Calculated properties

Calculations on substitutional F on the Si site 2.3 Å below the Mo/Si-terminated (110) surface of tetragonal MoSi2 with rev-vdW-DF2 (remark: this method missed its lab check on pure metals) yield a substitution energy (F taken from gaseous HF minus ½ H2, Si returned to solid Si) of 3.30 eV and a segregation energy (from the like site 4.5 Å deep, negative if this site is favored) of 0.01 eV.